- short-circuited Mo(110)/Hf0.5Zr0.5O2(001)/Mo(110) capacitor with a polar Pca2_1 film, 8 cation planes thick, ordered alloy, bcc Mo strained to fit the film, abrupt single-domain model, polarization counted from cubic fluorite, with 1/2 O removed and 1/2 F added for each outermost cation at its top interface: r2SCAN+rVV10 (remark: not checked against measurements; such voltages were far off in lab checks, mostly with the wrong sign) (φ_n^top − φ_n^bottom)/e at zero displacement field -0.01 V
- a-SiO2 (4.1 Si-CH3/nm²), C atom (bonded to 3 H and O; C-O 1.43 Å; one of 2 alike) of intact adsorbed Hf(OMe)4, surface coverage 0.69 nm⁻²: PBEsol ΔSCF on r2SCAN+rVV10 geometries (remark: its lab check passed, but had no case like this; one small patch, and a learned potential made the glass) C 1s XPS binding energy referred to the vacuum level of the surface before adsorption and calibrated to a single measured peak 291.47 eV
- H/Si(001)-(2×1) (fully covered apart from the reacting sites), band of the scissor of GeH2 bonded to two Si (one mode per cell) at the reacting site before the step Cl* + H* → HCl(g) (with both atoms from the first of two neighbouring top atoms that aren't dimerised (SiH-Cl and GeH-H); each site atom also has an outer H), 2.4 nm² per periodic cell: r2SCAN+rVV10 harm. freq. 844 1/cm, harmonic wavenumber ν̃ of the deuterated analogue (D instead of H) 601 1/cm
- gaseous triisobutylaluminium (Al(iBu)3), C atom (bonded to 2 H, C and Al; one of 3 alike), isolated molecule: HSE06 ΔSCF on r2SCAN+rVV10 geometries (remark: its lab check passed, but lacked some of these elements) vacuum-referenced C 1s core-level binding energy calibrated against one experimental peak 288.98 eV, C 1s chemical shift referenced to the carbon atom bonded to 4 H in the free CH4 molecule -1.86 eV
- reaction H2* + Br* → HBr* + H* on Al/Sc-terminated Al3Sc(111): RPBE//rev-vdW-DF2 (remark: not checked against measurements) reaction energy for separately adsorbed reactants and products 1.19 eV
- amorphous SiBCN with 8 at.% H (Si28B24N54C8H10 model), one Kr atom, at the diffusion bottleneck of one supercell, ring containing 3 Si, 4 B, 1 C and 6 N, centred 1.44 Å from the nearest atom of the undistorted network, closest approach Kr···H 2.46 Å: r2SCAN+rVV10 (remark: the glass is a bond-switching model; bonds of the glass change) jump length across the barrier 5.4 angstrom, maximum net displacement of a glass atom in the jump over the barrier 1.4 angstrom, single-hop migration barrier from the shallower site (coarser settings) 0.54 eV, E_m of that single hop from its lower-energy site (coarser settings) 3.82 eV
- gas-phase cleavage of the parent ion GeF2Br⁺ into the fragment ion GeF2⁺ and atomic Br: ωB97M-V//ωB97X-D3(BJ) (remark: not checked against measurements) 0 K dissociation energy 3.29 eV
- dissociative ionization of gas-phase HCHO by electron impact to give HCO⁺ + H + 2e⁻: B2GP-PLYP-D3(BJ)//ωB97X-D3(BJ) (remark: not checked against measurements) thermochemical onset at 0 K 11.81 eV
- 4H-SiC, Pt-for-C substitution, polytype 4H, cubic (k) C site, charge state +2, N_def = 1E20 cm^-3, direction-averaged, carrier scattering of phonons omitted: HSE06 (partly with r2SCAN force constants) + T-matrix and Boltzmann transport (remark: the same calculation in r2SCAN missed its lab check on dopants that give free carriers; the defect's scattering is probably a little low; from a small supercell, whose images affect the defect strongly) κ_L (300 K, defect IFC perturbation only) 241 W/(m K)
- bare, unpassivated (110) NiAl, C atom (in CH3Zn; bonded to 3 H and Zn) of reacted ZnMe2 (split into CH3Zn (on Al and Ni) and CH3 (on Al and Ni)), surface coverage 1.08 nm⁻²: r2SCAN ΔSCF on r2SCAN+rVV10 geometries (remark: its lab check passed, but had no case like this; other products may be lower; the hole is probably overscreened in this small cell) C 1s binding energy (referenced to the Fermi level, calibrated to one measured line) 283.17 eV
- tetragonal Au2Y [I4/mmm], r2SCAN-relaxed structure: PBEsol + Boltzmann transport with a constant mean free path (remark: the same calculation in r2SCAN missed its lab check; the mean Hall coefficient's sign depends on the scattering that is assumed) low-field ordinary Hall constant at 295 K for a field applied along the a direction (positive if hole-like) -1.72 ×10⁻¹⁰ m³/C, low-field ordinary Hall coefficient R_H at 295 K for B ∥ c 3.11 ×10⁻¹⁰ m³/C, orientation-averaged normal Hall coefficient at 295 K (low field, negative for n-type conduction) -0.108 ×10⁻¹⁰ m³/C
- wurtzite GaN with Gd on 33.3% of the cation sites, (0001) film at -1% biaxial strain, one quasi-random Ga32Gd16N48 cell, single domain: DFT-r2SCAN (remark: not checked against measurements) e33 1.25 C/m², e31 -0.68 C/m², e15 -0.44 C/m², effective thin-film piezoelectric coefficient e31,f -1.30 C/m²
- gas-phase atomization of InH to In + H: B2GP-PLYP-D3(BJ)//ωB97X-D3(BJ) (remark: not checked against measurements) bond strength (BDE, 0 K) 2.37 eV
- InGaZnO4 [P2/m], Zn on Ga's site next to interstitial H, with its cations ordered, in its lowest form at each charge: HSEsol (remark: not checked against measurements) defect relaxation volume for q = 0 6.2 Å3, dE_f/dε for biaxial strain in the (001) plane, tension positive, q = 0 -3 meV/%, dE_f/dε (uniaxial stress ∥ [100], tensile ε > 0, q = 0) -6 meV/%
- acid attack by aqueous H3O⁺ that hydrolyzes the Si-O bond of the Si oxynitride model cluster Si(NHSiH3)2(OH)-OSiH3, 3 extra explicit H2O, [etchant] = 1 M, associative pathway: r2SCAN-D4/SMD//B3LYP-D4 (remark: this method missed its lab check) G_rel of the reactant complex (RC) at 25 °C, with the infinitely separated reactants set to zero 25.3 kJ/mol, G(TS1) − G(separated reactants) for Si–O formation at 25 °C 53.6 kJ/mol, ΔG(INT1, adduct) at 25 °C relative to separated reactants 28.8 kJ/mol, free energy of the second transition state (3 hydrogen transfers) with respect to the isolated reactants at 25 °C 50.1 kJ/mol, ΔG of the second intermediate vs. separated reactants (adduct, 25 °C) 1.5 kJ/mol, Gibbs free energy of TS3 (Si-O bond formation) relative to the separated reactants at 25 °C 47.7 kJ/mol
- hydroxylated monoclinic ZrO2(-111), with 4.5 bridging OH per nm², after replacing 4.5 OH per nm² by Cl, removal of one surface atom as ZrCl4(g), 1.33 nm² slab cell: rev-vdW-DF2//r2SCAN+rVV10 (remark: not checked against measurements; an upper bound) energy cost of removal at the easiest site found, with any ligands abstracted from the surface 7.71 eV
- reaction of the HF2⁻ anion with SiF3–OSiH3 (model compound for SiO2) that cleaves the Si–O linkage in water, 3 additional explicit waters, etchant concentration 1 mol/L, associative mechanism, alternative to the lowest-energy path located: ωB97M-V/C-PCM//B3LYP-D4 (remark: this method missed its lab check; rough, as a constrained structure stands in for a saddle) Gibbs free energy barrier at 25 °C (largest rise from the reactants or any preceding minimum) 35.1 kJ/mol
- clean Si0.5Ge0.5(001)-2×1, band of the symmetric Si-H stretch of SiH3 bonded to Si (one mode per cell) at the reacting site after the step SiH4(g) → SiH3* + H* (at the two atoms of one dimer (bare Si and bare Si)), 2.5 nm² per periodic cell: DFT-PBEsol (remark: the product may have lower forms) harm. freq. 2128 1/cm
- Al(CH3CH(CH2)CH3)(iPr-amd) adsorbed on Al/Co-terminated CoAl(110), iPr-amd: N,N'-diisopropylacetamidinate: rev-vdW-DF2 length of the longest Al-N bond within the adsorbed species 2.06 angstrom, length of the longest C-N bond within the adsorbed species 1.49 angstrom
- amorphous In-Ga-Zn oxide (In:Ga:Zn = 1:1:4), Zn atom (bonded to 4 O at 1.95 to 2.04 Å), defect-free, quenched sample 4: DFT-r2SCAN (remark: such values missed their lab check; a learned potential made the glass) ⁶⁷Zn NQCC (C_Q) 19.9 MHz, EFG asymmetry parameter η 0.55
- surface reaction Mo(cyclo[C(CHCH3)CHCHCHCHCH])_ads → Mo_ads + cyclo[C(CHCH3)CHCHCHCHCH]_ads on Mo(111): harmonic transition-state theory on optB88-vdW//rev-vdW-DF2 (remark: the same calculation in rev-vdW-DF2 missed its lab check on barriers; a much lower path may exist; an earlier saddle may be higher; no saddle, and the path may rise further) log10 k_fwd (s⁻¹) at 200 °C 0.4, log10 k_fwd (s⁻¹) at 300 °C 2.5, log10 k_fwd (s⁻¹) at 400 °C 4.0, log₁₀(k_−1/s⁻¹), reverse step, per site with θ = 1 for each reacting adsorbate, T = 300 °C 5.0
- tetragonal HfO2, Mg-for-Hf substitution: DFT-r2SCAN Bader charge of the Mg atom in charge state +2 1.78 e, Bader charge of the Mg atom in charge state 0 1.77 e, Bader charge of the Mg atom in charge state -2 1.77 e
- NH3 on Rh(111) with 7.9 preadsorbed NH per nm², slab cell with a surface area of 1.01 nm²: optB88-vdW//rev-vdW-DF2 (remark: the same calculation in rev-vdW-DF2 missed its lab check on clean surfaces; it binds differently on the clean surface) shift in adsorption energy vs. the clean surface (positive if weaker) 0.77 eV
- alpha-Al2O3, Ru-for-Al substitution, M_tot = 1 μ_B at q = 0, M_tot = 0 μ_B at q = -1: DD-r2SCAN (−1/0) charge transition level above the VBM 5.37 eV, (−1/0) charge transition level below the CBM 4.78 eV